* La2O2Se [P-3m1]: vdW-DF-cx net magnetic moment μ 0.00 μB/atom
* TaS<sub>2</sub> [P6<sub>3</sub>/mmc]: a sum over the Fermi surface (r²SCAN on LDA's structure, without spin-orbit coupling) (ρλ)_max (worst axis) 58.7 10⁻¹⁶ Ω m², current spin polarisation (positive for majority spin) 0.0 %
* NaBC<sub>4</sub>O<sub>8</sub> [I-42m]: G₀W₀@r²SCAN calculated difference between the direct and fundamental G0W0 band gaps without excitonic effects 0.14 eV
* NbCoSi [Pnma]: r²SCAN density 7.55 g/cm³, decomposition energy (negative if stable) -108 meV/atom, crystal binding energy relative to isolated atoms 5.97 eV per atom, DOS at the Fermi level 0.25 per eV per atom
* Mo<sub>3</sub>O<sub>9</sub>·H<sub>2</sub>O [P1]: r²SCAN density 4.15 g/cm³, decomposition energy (negative if stable) 4 meV/atom, crystal binding energy relative to isolated atoms 5.19 eV per atom
* LaRh<sub>2</sub>Si<sub>2</sub> [I4/mmm]: r²SCAN minimum plasma frequency over all directions 3.45 eV, plasma frequency maximized over polarization directions 5.07 eV, rms Fermi velocity 4.69 10⁵ m/s, ρλ 15.8 10⁻¹⁶ Ω m², best-axis ρλ product 11.0 10⁻¹⁶ Ω m², (ρλ)_max (worst axis) 20.3 10⁻¹⁶ Ω m²
* NaLaAu<sub>2</sub>Sb<sub>2</sub> [P-3m1]: r²SCAN+rVV10 formation energy -0.78 eV per atom
* La<sub>2</sub>AcTl [P4/mmm]: anisotropic Eliashberg theory in PBEsol T<sub>c</sub> (aniso. Eliashberg) 9.2 K
* Cd<sub>2</sub>Si<sub>2</sub>SbAs<sub>3</sub> [C2]: HSE V/N 25.4 Å³/atom
* Na<sub>2</sub>Zr<sub>3</sub>H<sub>4</sub>O<sub>5</sub> [R3m]: r²SCAN+rVV10 density 3.99 g/cm³, decomposition energy (negative if stable) 119 meV/atom, crystal binding energy relative to isolated atoms 5.20 eV per atom
* TlI3 [C2/m]: r²SCAN electronic dielectric constant 10.01
* K<sub>2</sub>CuVSe<sub>4</sub> [Fddd]: r²SCAN highest hole effective mass in any crystal direction 3.824 m0, separation ΔE between the top valence band and the next lower band at the hole band edge 0.40 eV, N<sub>v</sub>*K* (electrons) 1.1